Si_3≡Si• + SH near the Si₂N₂O/Si(001) interface (1.0 angstroms inside the silicon from interface 2) was studied in HISS (remark: one site in one model; the site was built around H, so may be tight; a lower structure may be missing; its depth differs with its charge; not checked against measurements), where its passivation reaction energy (negative if exothermic) exchanging atoms with orthorhombic S8 and H2 molecules (Fermi level at mid-gap of Si) equals -0.36 eV and its passivation reaction energy (negative if exothermic) from H2S, releasing 1/2 H2 (Fermi level at mid-gap of Si) equals 0.13 eV. a Si dangling bond (backed by three O) with added SH near the interface of nitrided SiO2 on Si(001) (5.9 Å into the amorphous SiO2 from interface 1) was studied in r²SCAN (remark: one site in one model; the site was built around H, so may be tight; a lower structure may be missing; not checked against measurements), where its passivation reaction energy (negative if exothermic) exchanging atoms with orthorhombic S8 and H2 molecules (Fermi level at mid-gap of Si) equals -1.01 eV and its passivation reaction energy (negative if exothermic) from H2S, releasing 1/2 H2 (Fermi level at mid-gap of Si) equals -0.72 eV. Within HSE, a C dangling bond (backed by three Si) with added SH near the interface of Al2O3 on 4H-SiC(0001) (1.1 Å into the 4H-SiC from interface 2, the C face, (000-1), of 4H-SiC against Al2O3) (remark: one site in one model; the site was built around H, so may be tight; a lower structure may be missing; the passivant also bonds to other atoms; a nearby site is lower; a lower state of another sort isn't counted; its depth differs with its charge; not checked against measurements) is found to have a passivation reaction energy (negative if exothermic) exchanging atoms with orthorhombic S8 and H2 molecules (Fermi level at mid-gap of 4H-SiC) of 1.80 eV and a passivation reaction energy (negative if exothermic) from H2S, releasing 1/2 H2 (Fermi level at mid-gap of 4H-SiC) of 2.23 eV.